Computed values

According to HSE06 ΔSCF on r2SCAN geometries, a complex of a C-on-Si antisite and substitutional Ti on the Si site in 4H-SiC [P6₃mc, No. 186] (4H polytype, charge 0, on the Si site with 4 C at 1.88 to 1.89 Å, atom: Ti with 4 C at 1.99 to 2.04 Å, part of the defect) (remark: such values missed their lab check, which had only other elements) has a Ti 2p binding energy minus that of titanium substituting for silicon in charge state 0 of -0.06 eV.